Simulation summary

PET-OMat-S (machine-learned potential) gives a sheet of TiZrPTe2 (+2.4% uniaxial strain in its plane, at right angles to a shortest lattice vector) an E(ε) − E(0) of 3.841 meV/atom and a uniaxial membrane stress (negative in compression) of 2.068 N/m.

SevenNet-0 (machine-learned potential) predicts that Ni5AuZn6 (space group Pmmm) (+2% biaxial strain in the (100) plane) (remark: doubtful: it relaxed to a cell whose proportions differ from the given one's by over 8%) has an E(ε) − E(0) of 0.269 meV/atom and an avg. in-plane stress (+ = tension) of 0.030 GPa.

Buckingham (force field) gives rutile TiO₂ (-1% uniaxial strain along [001]) an E(ε) − E(0) of 1.166 meV/atom and a uniaxial normal stress (compression negative) of -3.702 GPa.

SevenNet-0 (machine-learned potential) predicts that gamma-Nb₄N₃ (space group I4/mmm) (+3% biaxial strain in the (001) plane) has an E(ε) − E(0) of 27.67 meV/atom and an avg. in-plane stress (+ = tension) of 11.95 GPa.

PET-OMAD-S (machine-learned potential) gives SnGe (space group I-4m2) (-1% biaxial strain in the (110) plane) an E(ε) − E(0) of 1.586 meV/atom and an avg. in-plane stress (+ = tension) of -1.145 GPa.

r²SCAN gives Zr₅CN₄ (space group C2/m) (+3% biaxial strain in the (100) plane, other dimensions held) (remark: doubtful) an E(ε) − E(0) of 38.59 meV/atom.

MACE-MPA-0 (machine-learned potential) predicts that InGa₂As₂Sb (space group P3m1) (+2% biaxial strain in the (10-10) plane) has an E(ε) − E(0) of 6.310 meV/atom and an avg. in-plane stress (+ = tension) of 1.784 GPa.

MACE-MPA-0+D3(BJ) (machine-learned potential) predicts that Ga₂NP (space group Pm) (-1% biaxial strain in the (100) plane) has an E(ε) − E(0) of 1.402 meV/atom and an avg. in-plane stress (+ = tension) of -1.468 GPa.